DFT results

formula, case, functional, energy of substitution [eV]
griceite (lithium fluoride), "S replacing F (S_F), 1 of 27 replaced", r2SCAN, 8.1